| compound | space group | system | method | remark | result |
|---|---|---|---|---|---|
| Re2TeMoO12 | P4mm, #99 | - | DFT-r2SCAN | doubtful | density of states within about 0.4 eV of the Fermi level 0.126 states/eV per atom |
| cesium gold telluride (Cs3AuTe) | P63/mmc, #194 | pressurized to 2 GPa | PET-OMat-S (machine-learned potential) | - | volume 52.0 Å³ per atom |
| omega-Nb | P6/mmm | - | DFT-PBEsol | - | mean Fermi velocity 4.653 10⁵ m/s; elastic constant C11 267.8 GPa; elastic constant C12 148.4 GPa; elastic constant C13 97.00 GPa; elastic constant C33 383.9 GPa; elastic constant C44 -3.37 GPa |
| europium scandium nickel germanide (Eu2Sc2Ni7Ge2) | Pbam, #55 | - | PBE+U | - | calculated gap between filled and empty bands at the mesh's k-points, which can be wider than the band gap (0 if under 0.1 eV) 0.00 eV |
| intermetallic La3Ir8Ag | R3m, #160 | - | r2SCAN+D3(BJ)+SOC | - | calculated band gap 0.00 eV |
| intermetallic FeCo3 | P4/mmm, #123 | biaxially strained by +2% in the (100) plane, cell otherwise fixed | AM05 | - | density of states within about 0.2 eV of the Fermi level 1.135 states/eV per atom; mean Fermi velocity 2.907 10⁵ m/s; spin polarisation near the Fermi level -71.57 %; largest spin moment on one atom 2.638 μB |
| chalcopyrite MgSiP2 | - | - | DFT-PBEsol | without LO-TO splitting | top optical phonon 480 cm⁻¹ |
| RbSn2AsBr2 | P-6m2 | +1.5% shear strain between [1-100] and [11-20] | DFT-HSE06 | doubtful: the step to a band edge, which was taken from another method's bands, may not hold here | calculated band gap 0.00 eV |
| cadmium nickel chloride (CdNi2Cl6) | - | two-dimensional structure, at the lattice parameters of MnNi2Cl6 | DFT-HSE06 | - | electron affinity 3.85 eV |
| Na4Br3Cl | Pm-3m, #221 | pressurized to 0.5 GPa | PET-OMAD-S+D3(BJ) (machine-learned potential) | - | volume 23.3 Å³ per atom |
| NbZr2O6 | I4/mmm | - | DFT-PBEsol | - | density of states within about 0.2 eV of the Fermi level 0.514 states/eV per atom |
| gallium aluminum nitride (GaAlN2) | P3m1, #156 | - | DFT-r2SCAN | - | lowest optical phonon at the zone centre (negative if imaginary) 190.3 cm⁻¹ |
| 3C-SiC | F-43m | +2% biaxial strain in the (001) plane | MS2 | - | energy relative to the unstrained cell 10.92 meV/atom; mean in-plane stress, positive in tension 8.562 GPa |
| ZrGe2O6 | C222, #21 | - | rigid-ion Morse (force field) | without LO-TO splitting | top optical phonon 1058 cm⁻¹ |
| In2S3 | R-3c | +1.5% biaxial strain in the (11-20) plane | PET-OMat-S (machine-learned potential) | - | energy relative to the unstrained cell 3.020 meV/atom; mean in-plane stress, positive in tension 1.396 GPa |
| HfTiIr2Si4 | Pm | -3% uniaxial strain along [010], other dimensions held | DFT-r2SCAN | - | mean distance to the nearest neighbour 2.402 Å; shortest distance from Hf to its first shell of neighbours 2.449 Å; longest distance from Hf to its first shell of neighbours 2.979 Å |
| intermetallic Mn3Co3Pt2 | P4mm, #99 | (001) in-plane biaxial strain of +2% | DFT-r2SCAN | not the ground state; doubtful | energy relative to the unstrained cell 3.478 meV/atom |
| YEuSi4N7 | P63mc, #186 | - | PBE+U | - | energy of formation -1.46 eV per atom |
| Cs4WSeO6 | P3 | - | PET-MAD-S 1.6 (machine-learned potential) | - | lowest optical phonon at the zone centre (negative if imaginary) 32.73 cm⁻¹ |
| intermetallic Ag2CuIn | P3m1, #156 | pressurized to 6 GPa | DFT-PBEsol | - | volume 16.2 Å³ per atom |
| ScNbC2 | P4/mmm | - | MACE-MPA-0 (machine-learned potential) | - | volume 11.9 Å³ per atom |
| Ga8Te4Se3S | P3m1, #156 | - | r2SCAN+D3(BJ) | - | lattice constant a 3.901 Å; lattice constant c 32.70 Å; density 5.152 g/cm³; mean distance to the nearest neighbour 2.488 Å |
| TiGeSi2O8 | Immm, #71 | (100) in-plane biaxial strain of +1% | rigid-ion Morse (force field) | - | volume 9.2 Å³ per atom |
| strontium titanium ruthenium oxide (Sr2TiRuO6) | P4/mmm, #123 | (100) in-plane biaxial strain of +2.4% | DFT-r2SCAN | - | volume 12.5 Å³ per atom |